DFT results

Q: What does DFT (r2SCAN) give for La₂InSn₉ in P4/mmm?
A: The ΔHf is -0.30 eV per atom.

Q: What does r2SCAN+U give for Cu9Ti2O6(B2O5)2(BO3)2 in P-1?
A: The ΔHf is -1.90 eV per atom.

Task: estimate the r2SCAN+U result for Ni₂F₅ in C2/m.
Answer: ΔHf -1.95 eV per atom

Q: What does DFT (r2SCAN) give for LaFeGaAl₂ in P4/mmm?
A: The ΔHf is -0.35 eV per atom.

Task: estimate the DFT (r2SCAN) result for strontium thiogallate (SrGa₂S₄) in Fddd.
Answer: ΔHf -1.38 eV per atom

Task: estimate the r2SCAN+U result for Mg₆ZnCoO₈ in P4/mmm.
Answer: ΔHf -2.64 eV per atom

Task: estimate the DFT (r2SCAN) result for TaRhPt in Imm2.
Answer: ΔHf -0.66 eV per atom

Task: estimate the DFT (r2SCAN) result for Y₂MgIr in P4/mmm.
Answer: ΔHf -0.52 eV per atom

Q: What does r2SCAN+rVV10 give for C₇H₄N₂O₂ in P2₁2₁2₁?
A: The ΔHf is 0.09 eV per atom.

Task: estimate the DFT (r2SCAN) result for Zr₇Ir₂Te₂ in Imm2.
Answer: ΔHf -0.79 eV per atom

Q: What does DFT (r2SCAN) give for YZn₃Ga in I4mm?
A: The ΔHf is -0.46 eV per atom.

Task: estimate the r2SCAN+rVV10 result for LuSbI6 in C2.
Answer: ΔHf -0.95 eV per atom

Task: estimate the DFT (r2SCAN) result for CuSc₂Se₄ in Fd-3m.
Answer: ΔHf -1.41 eV per atom

Q: What does DFT (r2SCAN) give for ScNiAs2 in P4/nmm?
A: The ΔHf is -0.84 eV per atom.

Task: estimate the r2SCAN+rVV10 result for TlSbCl6 in C2/c.
Answer: ΔHf -1.07 eV per atom

Task: estimate the DFT (r2SCAN) result for MgMoSn4 in I4/mcm.
Answer: ΔHf 0.01 eV per atom

Task: estimate the r2SCAN+rVV10 result for MnV₂Te₆ in C2/m.
Answer: ΔHf -0.45 eV per atom

Task: estimate the r2SCAN+rVV10 result for Na₃TlNp₂Te₆ in C2/m.
Answer: ΔHf -1.05 eV per atom

Q: What does r2SCAN+rVV10 give for BaCrSe₂ in P4/nmm?
A: The ΔHf is -1.52 eV per atom.

Q: What does DFT (r2SCAN) give for Y₅BiS₄ in C2/m?
A: The ΔHf is -1.97 eV per atom.

Task: estimate the DFT (r2SCAN) result for Hf₂SnB in R-3m.
Answer: ΔHf -0.60 eV per atom

Task: estimate the r2SCAN+rVV10 result for C₂₃H₁₄O in P-1.
Answer: ΔHf -0.02 eV per atom

Task: estimate the DFT (r2SCAN) result for CaAlAtO₆ in P-31c.
Answer: ΔHf -1.79 eV per atom

Q: What does r2SCAN+rVV10 give for RbLiPtBr₆ in P312?
A: The ΔHf is -1.00 eV per atom.

Q: What does r2SCAN+U give for RbPaVO4 in Imma?
A: The ΔHf is -2.85 eV per atom.

Q: What does r2SCAN+rVV10 give for La₆Sb₅As in C2/m?
A: The ΔHf is -1.56 eV per atom.

Task: estimate the r2SCAN+rVV10 result for Li₂CeThTe₄ in P2/m.
Answer: ΔHf -1.38 eV per atom

Q: What does DFT (r2SCAN) give for Pt₈GeSi₂ in C2/m?
A: The ΔHf is -0.52 eV per atom.

Q: What does DFT (r2SCAN) give for ErTmO₂S in P3m1?
A: The ΔHf is -3.60 eV per atom.

Q: What does DFT (r2SCAN) give for SrGa2GeO6 in C2/c?
A: The ΔHf is -2.23 eV per atom.

Task: estimate the r2SCAN+U result for Bi₄Cu₃V₂O₁₄ in P-1.
Answer: ΔHf -1.59 eV per atom

Q: What does r2SCAN+U give for CsFeSbF6 in P1?
A: The ΔHf is -2.60 eV per atom.